DFT results

Compound  Space group  Case  Method  Remark  Result
BiSbSe₂Te  R3m  neutral tellurium antisite on the bismuth site (TeBi), 35-atom cell, μi = μi(pure element)  DFT (LDA)  doubtful: it includes the strain energy of another functional's geometry  defect formation energy 1.48 eV
ReIrLi₂O₆  R-3  -  DFT-PBE  -  bulk modulus 160 GPa
GaBNSb  P3m1  -  PET-MAD-S 1.6 (machine-learned potential)  -  lowest optical phonon at the zone centre (negative if imaginary) 90.36 cm⁻¹
ordered PtGe₀.₅Si₀.₅  -  (100)-cut slab, thickness ≈ 7 Å, indices referred to the ordered cell, Zr substituted for the outermost Ge  DFT (LDA)  -  work function 4.26 eV